Simulation summary

| Formula | Space group | System | Method | Remark | Result |
|---|---|---|---|---|---|
| RbPBr₆ | C2/m, #12 | +3% biaxial strain in the (001) plane | PBEsol | - | volume 35.1 Å³/atom |
| MgScPdNi | F-43m, #216 | - | PET-OMat-S (machine-learned potential) | without LO-TO splitting | highest zone-center phonon 279 cm-1 |
| Pd2Cu2InSn | I4mm | +1.6% biaxial strain in the (110) plane, other dimensions held | PET-OMAD-S (machine-learned potential) | without LO-TO splitting | highest zone-center phonon 198 cm-1 |
| MoAgPt | I4mm, #107 | on the lattice of MoRhPt | vdW-DF-cx | - | calculated band gap 0.00 eV |
| Li₂Sr₂PSb | P-6m2, #187 | - | HSE06 | - | volume 25.1 Å³/atom |
| HfZr₃Au₂ | P4mm, #99 | - | PET-OMat-S (machine-learned potential) | without LO-TO splitting | highest zone-center phonon 194 cm-1 |
| ZrCuGe | P4/nmm, #129 | - | SevenNet-l3i5 (machine-learned potential) | - | elastic constant C44 50.89 GPa; Poisson's ratio (Hill average) 0.347; longitudinal speed of sound in a polycrystal 5.170 km/s; transverse speed of sound in a polycrystal 2.499 km/s; elastic Debye temperature 327.8 K |
| Ni2C | Pnnm | - | rMS-RPBEl | - | density of states within about 0.2 eV of the Fermi level 0.239 states/eV per atom |